monoclinic Ni3Sn2Sb2 in C2/m, -3% uniaxial deformation along [001] by GGA-PBE -> average DOS within approximately ±0.2 eV of the Fermi level 0.399 states/eV per atom
Y2PtSnO6 in R-3 by LDA -> average DOS within approximately ±0.2 eV of the Fermi level 0.550 states/eV per atom
monoclinic MnFe2CoNi2 in P2/m, uniaxial [010] strain of +1.6%, laterally clamped by GGA-PBE -> average DOS within approximately ±0.2 eV of the Fermi level 0.717 states/eV per atom, spin polarization near the Fermi level -46.74 %, largest local magnetic moment (spin contribution) 3.231 μ_B, total energy per atom referenced to zero strain 2.231 meV/atom, uniaxial stress (tension positive) 3.705 GPa
hexagonal Pd2Ge in P6_3/mmc, pressure: 4.5 GPa by r2SCAN+rVV10 -> average DOS within approximately ±0.2 eV of the Fermi level 0.473 states/eV per atom
hexagonal LaCu2 in P6/mmm by SCAN -> average DOS within approximately ±0.2 eV of the Fermi level 0.586 states/eV per atom, mean Fermi velocity ⟨vF⟩ 5.723 10⁵ m/s
hexagonal ZrMoS4 in P-6m2, +2% isotropic strain within the (0001) plane by vdW-DF2 (remark: doubtful) -> average DOS within approximately ±0.2 eV of the Fermi level 0.148 states/eV per atom
rhombohedral RuIr in R-3m, under +1.2% shear between [0001] and [1-100] by vdW-DF -> average DOS within approximately ±0.2 eV of the Fermi level 1.020 states/eV per atom, mean Fermi velocity ⟨vF⟩ 6.482 10⁵ m/s, total energy per atom referenced to zero strain 1.188 meV/atom, shear stress component 2.130 GPa
Ti2TaC2N in I4mm by GGA-PBEsol -> average DOS within approximately ±0.2 eV of the Fermi level 0.341 states/eV per atom
orthorhombic ordered Zr0.5Hf0.5Si in Pmmm by revPBE -> average DOS within approximately ±0.2 eV of the Fermi level 0.471 states/eV per atom
α-bismuth, -1% isotropic strain within the (0001) plane by LDA -> average DOS within approximately ±0.2 eV of the Fermi level 0.090 states/eV per atom, total energy per atom referenced to zero strain 1.780 meV/atom, mean in-plane stress (negative in compression) -0.807 GPa
tetragonal HfSnS4 in P-4m2 by GGA-PBEsol (remark: doubtful) -> average DOS within approximately ±0.2 eV of the Fermi level 0.123 states/eV per atom
cubic ordered Ge0.5Sn0.5 in Fm-3m by r²SCAN -> average DOS within approximately ±0.2 eV of the Fermi level 0.512 states/eV per atom, mean Fermi velocity ⟨vF⟩ 13.38 10⁵ m/s, arithmetic mean of the Voigt and Reuss shear moduli 25.07 GPa, Young's modulus (Voigt–Reuss–Hill average) 66.68 GPa, elastic tensor component C11 144.3 GPa, elastic tensor component C12 25.85 GPa
monoclinic NbWS4 in Cm by PBE+D3(BJ) -> average DOS within approximately ±0.2 eV of the Fermi level 0.449 states/eV per atom
ZrCd3 in I4/mmm, on the lattice of ZrAl3 by r²SCAN -> average DOS within approximately ±0.2 eV of the Fermi level 0.588 states/eV per atom
orthorhombic ordered RuBr1.5I1.5 in Amm2, +1.2% isotropic strain within the (100) plane by PBE+D3(BJ) -> average DOS within approximately ±0.2 eV of the Fermi level 0.773 states/eV per atom, total energy per atom referenced to zero strain 0.757 meV/atom, mean in-plane stress (negative in compression) 0.371 GPa
tetragonal PdCoSi2 in P4/mmm by GGA-PBE -> average DOS within approximately ±0.2 eV of the Fermi level 0.705 states/eV per atom, mean Fermi velocity ⟨vF⟩ 4.098 10⁵ m/s